First-principles data

crystal  space group  method  remark  energy of mixing from CsTiO6I and KTiO6I in the P312 structure [meV/atom]
CsI$_{2}$KO$_{12}$Ti$_{2}$  C2  r2SCAN+rVV10  doubtful: it includes the strain energy of another functional's geometry  11.89